Calculated properties

MACE-MPA-0 (machine-learned potential) run on rhombohedral CdHgSTe (space group R3m) finished: lowest ω_opt(Γ) (< 0 if imaginary) = 22.95 cm⁻¹
LDA run on monoclinic Fe₃Co₂Ni (space group P2/m) finished: net magnetic moment μ = 2.05 μ_B/atom